Calculated properties

Compound & Symmetry & Case & Functional & Remark & Result \\
\hline
orthorhombic NbPd$_2$ & Immm, No. 71 & +2% uniaxial strain along [100] & PBEsol & - & volume 15.4 Å³ per atom \\
hexagonal Co$_3$Si & P6$_3$/mmc, No. 194 & +3% uniaxial strain along [0001] & HSE06 & - & volume 10.2 Å³ per atom \\
trigonal HgSnGaF$_6$ & P3, No. 143 & - & r2SCAN+rVV10 & - & volume 13.9 Å³ per atom \\
orthorhombic ordered Cs$_{0.5}$Rb$_{1.5}$PBr$_5$ & Pmm2, No. 25 & at 0.5 GPa & PBEsol & - & calculated band gap 2.14 eV \\
tetragonal Pb$_2$CuInO$_3$S & P4/nmm, No. 129 & - & HSE06 & - & onset of strong absorption (10 per μm) 2.805 eV; reflectance at 589 nm 23.24 %; refractive index at 589 nm 2.857; extinction coefficient at 589 nm 0.103; refractive index at 193 nm 2.067; extinction coefficient at 193 nm 1.873 \\
Na4SrCSe & P-6m2 & - & LDA & - & density of states within about 0.2 eV of the Fermi level 0.221 states/eV per atom \\
orthorhombic B$_4$BiAsSb$_2$ & Amm2, No. 38 & -0.8% biaxial strain in the (001) plane & WC & - & calculated band gap 0.41 eV \\
CdF2 & Pnma & +3% biaxial strain in the (010) plane, other dimensions held & BEEF-vdW & doubtful & hole mass (harmonic mean over directions) 7.646 m_e \\
rhombohedral Mn$_3$Cr$_5$Fe$_3$Si$_5$ & R3m, No. 160 & - & PBEsol & doubtful & net moment 0.01 μB per atom \\
C3H9ISn & P21/m & at 3 GPa & PET-OMAD-S+D3(BJ) (machine-learned potential) & - & volume 10.0 Å³ per atom \\
tetragonal Ni$_5$GaP & P4/mmm, No. 123 & - & r²SCAN & - & density 8.310 g/cm³; mean distance to the nearest neighbour 2.301 Å; lattice constant a 3.576 Å; lattice constant c 6.159 Å; mean distance from the Ga site to its 12 nearest neighbours 2.522 Å \\
orthorhombic C$_4$H$_{10}$N$_2$O$_4$ & Pccn, No. 56 & -1% biaxial strain in the (010) plane & r2SCAN+D3(BJ) & - & energy relative to the unstrained cell 0.165 meV/atom; mean in-plane stress, positive in tension -0.279 GPa \\